First-principles data

Within r²SCAN, the (111) surface plane of ZrCuSi₂ [#129] (remark: on (111), with the saddle 0.08 eV below the gas) is found to have a barrier to splitting gaseous NH3 in r2SCAN of 0.00 eV.
The (210) surface plane of CoB [#62] was studied in r²SCAN, where its barrier to splitting gaseous NH3 in r2SCAN equals 0.17 eV, its barrier to splitting adsorbed NH3 in r2SCAN equals 1.29 eV, its transition-state energy for splitting NH3 in r2SCAN equals 0.17 eV, its adsorption energy of whole NH3 in r2SCAN equals -1.13 eV and its energy of NH3's fragments side by side in r2SCAN equals -1.22 eV.